Computed values

compound; system; functional; remark; total electron-impact ionization cross section at 50 eV [Å²]; total electron-impact ionization cross section at 70 eV [Å²]; total electron-impact ionization cross section at 100 eV [Å²]; total electron-impact ionization cross section at 200 eV [Å²]; total electron-impact ionization cross section at 500 eV [Å²]; total electron-impact ionization cross section at 1000 eV [Å²]
gaseous BH2(NMe3); name: dihydrido(trimethylamine)boron; binary-encounter-Bethe (BEB) theory on Hartree-Fock orbitals with an ωB97M-V threshold; not checked against measurements; 13.0; 13.6; 13.1; 10.2; 5.95; 3.59
gaseous Co(OMe); name: methoxocobalt; binary-encounter-Bethe (BEB) theory on Hartree-Fock orbitals with an ωB97M-V threshold; "not checked against measurements; its ionization threshold is unsure; Hartree-Fock's electronic state may differ from DFT's; a ground state's spin is unsure; spin-contaminated"; 7.08; 7.58; 7.57; 6.44; 4.11; 2.60